Compound  Space group  Case  experiment  Theory  Remark  Result
Pd6NiGa  P4/mmm  -  -  optPBE-vdW  -  N(E) within ~0.2 eV of EF 1.613 states/eV per atom
Ni  I4/mmm  -  Ni (Fm-3m): saturation moment per atom 0.6 μB (bulk value)  optB88-vdW  -  magnetization M 0.56 μ_B/atom
AgAlGeO4  I-4  +2.4% biaxial strain in the (001) plane  -  SCAN  -  average electron effective mass 0.46 m_0
intermetallic Zr2MnZn  P4/mmm  at 7.5 GPa  -  mBEEF  -  N(E) within ~0.2 eV of EF 0.675 states/eV per atom; ⟨vF⟩ 3.822 10⁵ m/s
Li2UTe3  C2/m  -  -  PBEsol  -  maximum site-projected spin moment 2.030 μ_B
CdH12TeO9  R3  -  -  r2SCAN  -  bulk modulus 34 GPa
Sn3InN  Pm-3m  -  -  PBEsol  -  ΔEf 0.34 eV per atom
Pb3S2Te  P63mc  -  -  ωB97X  -  calculated lowest direct bandgap 5.866 eV
intermetallic Ti2Rh2GaAl  P-6m2  -  -  MACE-MPA-0 (machine-learned potential)  without LO-TO splitting  top zone-centre optical mode 308 cm⁻¹
GdO2  C2/m  -  -  MVS  -  magnetization M 2.33 μ_B/atom
LuSe5 (lutetium selenide)  Cmcm  at 3 GPa  -  rev-vdW-DF2  -  N(E) within ~0.4 eV of EF 0.446 states/eV per atom
intermetallic Y4Co2Sn5  C2/m  -  -  SOGGA11  -  N(E) within ~0.4 eV of EF 0.657 states/eV per atom